At the r2SCAN+rVV10 level, a gain peak (mostly the Si-H stretch of SiH3 bonded to Sn) in the infrared difference spectrum (after less before, reacting groups only, field normal to the surface, 20 cm-1 line width) of the step SiH4(g) → SiH3* + H* (at the two atoms of one dimer (bare Si and bare Sn)) on clean Si(001)-2×1 (2.4 nm² cell) (remark: the product may have lower forms) shows a ν̃_harm of 2221 cm⁻¹.